First-principles data

hexagonal manganese bismuthide (MnBi) [P6_3/mmc, No. 194]; PBE; density: 9.524 g/cm³; mean distance to the nearest neighbour: 2.868 Å; lattice constant a: 4.306 Å; lattice constant c: 5.731 Å; mean distance from the Bi site to its 6 nearest neighbours: 2.869 Å; vs lab value: density 9040 kg/m³ (NiAs type), a = 4.29, c = 6.126 Å (NiAs type, 298 K, neutron diffraction)
CrSeO6 [P4mm]; PBEsol; formation energy: -0.8 eV/atom
Ca2TiCrO6 [P4/mmm]; PET-OMat-S (machine-learned potential); shear modulus (Hill average): 69.35 GPa; Young's modulus (Hill average): 183.5 GPa; elastic constant C11: 292.2 GPa; elastic constant C12: 104.9 GPa; elastic constant C13: 119.1 GPa; elastic constant C33: 282.9 GPa
orthorhombic ScAuZn [Cmcm, No. 63]; PBEsol (remark: without LO-TO splitting); highest zone-center phonon frequency: 227 cm-1
orthorhombic Hf3Fe2Ge3 [Cmcm, No. 63]; PBE; formation energy: -0.6 eV/atom
monoclinic NbW3Se8 [Pm, No. 6]; r²SCAN+D3(BJ); density: 8.383 g/cm³; mean distance to the nearest neighbour: 2.551 Å; lattice constant a: 5.999 Å; lattice constant b: 3.322 Å; lattice constant c: 12.73 Å; β of the conventional cell: 94.92 °
InAlPSb [Pmm2], +2.25% uniaxial strain along [100], other dimensions held; HSE06@PBE; calculated smallest direct gap: 0.922 eV
Li3NbS4 [P-43m], +2.25% biaxial strain in the (001) plane, other dimensions held; PBEsol (remark: without LO-TO splitting); highest zone-center phonon frequency: 479 cm-1